First-principles data

crystal, case, theory, remark, result
amorphous-phase Ga2O3, O atom (of those within 4 Å) whose 1s level changes most at interstitial H (charge -1), r2SCAN ΔSCF, not checked against measurements; a learned potential made the glass; some sites aren't minima in HSE06; some sites include a lasting rearrangement of the glass; most sites probably have a lower form, 1-standard-deviation spread of the O 1s XPS chemical shift over 33 sites 0.47 eV
amorphous Ga-Zn-O with Ga:Zn = 2:1, O atom (of those within 4 Å) whose 1s level changes most at an O vacancy holding one H (charge +1), LAK ΔSCF on r2SCAN geometries, not checked against measurements; a learned potential made the glass; some sites include a lasting rearrangement of the glass, 1-standard-deviation spread of the O 1s XPS chemical shift over 25 sites 0.57 eV
amorphous In2O3, O atom (of those within 4 Å) whose 1s level changes most at an O vacancy (charge +2), HSE06 ΔSCF on r2SCAN geometries, not checked against measurements; a learned potential made the glass; some sites aren't minima in HSE06; some sites include a lasting rearrangement of the glass, 1-standard-deviation spread of the O 1s XPS chemical shift over 29 sites 0.40 eV